Calculated properties

At the HISS level, a Zn-for-Hf substitution (Zn_Hf) in zircon-type HfSiO4 (M_tot = 1 μ_B at q = -1, M_tot = 0 μ_B at q = -2) (remark: one charge is never the lowest (negative U); the carrier changes its orbital on the way; from an extrapolated curve; such barriers missed their lab check, and real ones can be far lower) shows a classical hole-capture energy barrier from the crossing of the configuration-coordinate curves, initial charge -2 of 0.02 eV.
At the r2SCAN on HSE06 geometries level, an Ir-for-Si substitution (Ir_Si) in alpha-quartz SiO2 (P3221) (charge -1, spin 1, about C2 symmetry, nucleus: O with 1 Si at 1.60 Å and 1 Ir at 1.94 Å, 1.94 Å from the atom with the most spin, mean of 2 alike) shows a N↑ − N↓ in the atom's Voronoi cell of 0.160 electrons.